Q: What does DFT (LDA) give for rhombohedral ordered Sr<sub>0.5</sub>Ba<sub>0.5</sub>Br (R-3m)?
A: The heat of formation is -1.72 eV atom⁻¹.

Q: What does rev-vdW-DF2 give for AlB2N3 (Cm) (+2% biaxial strain in the (001) plane)?
A: The volume is 9.0 Å3/atom.

Task: estimate the DFT (r2SCAN) result for trigonal Cd<sub>5</sub>HgS<sub>4</sub>Se<sub>2</sub> (P3m1).
Answer: harmonic mean of the directional hole effective masses 0.341 mₑ

Q: What does WC give for tetragonal K<sub>2</sub>SeI<sub>4</sub> (I4/mmm)?
A: The harmonic mean of the directional hole effective masses is 2.931 mₑ.

Task: estimate the MS-PBEl result for CsVS2 (C2/c).
Answer: magnetic moment 0.00 μB/atom

Q: What does DFT-PBEsol give for tetragonal CaZnMo<sub>2</sub>O<sub>8</sub> (I-4)?
A: The calculated band-gap energy is 2.31 eV.

Task: estimate the r2SCAN-L result for orthorhombic InAl<sub>2</sub>NAs<sub>2</sub> (Immm).
Answer: DOS near E<sub>F</sub> (about ±0.2 eV) 0.271 states/eV per atom

Q: What does DFT (r2SCAN) give for tetragonal WNi<sub>3</sub>In<sub>2</sub> (P4/mmm)?
A: The lattice parameter a is 2.887 Å, the c lattice constant is 10.32 Å, the density is 11.37 g/cm³ and the average nearest-neighbor distance ⟨d<sub>NN</sub>⟩ is 2.652 Å.